First-principles data

clean iridium (111) surface, ordered monolayer of the thiol C11H25NS (R-SH → RS* + ½ H2, R = 11-aminoundecyl), packing density 5.24 molecules/nm², 1 per supercell / rev-vdW-DF2 (remark: this kind of calculation missed its lab check; such tilts were far too large) / tilt angle of the tails relative to the surface normal: 4 degrees
clean rhodium (111) surface, ordered monolayer of the amine C18H39N (R-NH2 → RNH2*, R = octadecyl), packing density 5.36 molecules/nm², 1 per supercell / rev-vdW-DF2 (remark: this kind of calculation missed its lab check; such tilts were far too large) / tilt angle of the tails relative to the surface normal: 3 degrees